Simulation summary

According to GGA-PBEsol, the (110) surface of GeTe2 (I-42d) (12.3 Å film) has a surface energy of 0.3 J/m^2.
At the MACE-MPA-0 (machine-learned potential) level, K2AuAgO4 (Amm2) shows a ΔHf of -0.9 eV per atom.
According to PET-OMAD-S (machine-learned potential), Ba8Te2SeSI4 (Immm) has a S-wave velocity of the polycrystalline material of 1.703 km/s and a Debye temperature from elastic constants of 168.2 K.
At the SevenNet-l3i5 (machine-learned potential) level, the Fe6MgGe4 (0001) surface (R-3m, #166) (19.5 Å thick) shows a surface energy of 1.3 J/m^2.
At the BEEF-vdW level, Ba incorporated on the Sr sublattice in Ga2PtMgSr (C2, #5) (1 in every 5 substituted) shows an electronic density of states near the Fermi level (within about 0.4 eV) of 0.521 states/eV per atom.
According to HSE06, the (11-20) surface of TlCdAsBr6 (P312) (3.5 Å film) has a surface energy of 0.1 J/m^2.
According to HSE06, the (100) surface of La4In2O (I4/mmm) (9.8 Å film) has an electronic density of states near the Fermi level (within about 0.2 eV) of 0.598 states/eV per atom.
At the HISS level, the (311) surface of Pt3Al (Pm-3m) (3.5 Å film) (remark: doubtful: the cells may differ in a second way, such as a distortion that only some of them made, so their differences needn't come from the stated change) shows an E_vac − EF of 5.2 eV.
At the HSE06 level, the Rh3Mg2Si (010) surface (Cmmm, #65) (19.0 Å thick) (remark: doubtful: it includes the strain energy of another functional's geometry) shows a surface energy of 1.9 J/m^2.
According to HSE06, Ga substituting for Zn (site 1 of 3) in CdHg2Zn3S6 (P3m1) (1 in 12) has a computed largest spacing between adjacent energy levels near the Fermi level of 1.158 eV and a computed occupied-unoccupied gap of 0.000 eV.
At the GGA-PBEsol level, PtSc6Se5 (C2/m, #12) shows an electronic density of states near the Fermi level (within about 0.4 eV) of 0.475 states/eV per atom.
According to SevenNet-l3i5 (machine-learned potential), PdV (P4/mmm, #123) (remark: without LO-TO splitting) has a maximum zone-center phonon frequency (no LO-TO splitting) of 212 cm-1.
According to HSE06, the Ti2Ge (101) surface (I4/mcm, #140) (11.7 Å thick) (remark: doubtful: it includes the strain energy of another functional's geometry) has a surface energy of 2.0 J/m^2.
At the SG4 level, the Zn6Y2Ge3 (10-10) surface (P-62m, #189) (12.9 Å thick) shows an electronic density of states near the Fermi level (within about 0.2 eV) of 0.382 states/eV per atom.
At the HSE06 level, Ge incorporated on the C sublattice in alpha-AlTi3C2 (1 in every 16 substituted) shows an electronic density of states near the Fermi level (within about 0.4 eV) of 0.238 states/eV per atom.
According to HSE06, ZrBi2SrO6 (R3, #146) has an a-axis length of 6.042 angstrom and a lattice parameter c of 15.38 angstrom.
According to optB88-vdW, Fe3Ti3As2P (P-6, #174) (remark: doubtful: it includes the strain energy of another functional's geometry) has a ΔHf of -0.7 eV per atom.
At the LAK level, ordered WAl0.5In0.5O4 (Pmmm, #47) (remark: doubtful: it includes the strain energy of another functional's geometry) shows an enthalpy of mixing ΔH_mix from the Pmmm end members WAlO4 and WInO4 of 31.33 meV/atom.
At the LDA level, GaCd2LiSe4 (I-42m, #121) (remark: doubtful: it includes the strain energy of another functional's geometry) shows a ΔHf of -0.7 eV per atom.
According to HSE06, a (100) film of AlAg (slab thickness ca. 9 Å, Miller indices {110} in the underlying cubic lattice, Ga substitution at the outermost Al positions) has an E_vac − EF of 4.1 eV.
At the BEEF-vdW level, the Cu7Pd2 (11-20) surface (P-31m, #162) (6.8 Å thick) shows an E_vac − EF of 4.9 eV.
At the GGA-PBEsol level, NiZr2AsP (P6_3/mmc, #194) shows a B0 of 163 GPa.
According to SCAN+rVV10, the Fe (10-10) surface (P6/mmm, #191) (7.8 Å thick) has a computed energy gap of 0.0 eV. In the lab, bulk Fe (Im-3m) shows a band gap of 0 eV (a metal, no gap).
At the vdW-DF2 level, the Ca5Sr4Ba4 (100) surface (I4/m, #87) (14.8 Å thick) shows an E_vac − EF of 2.7 eV.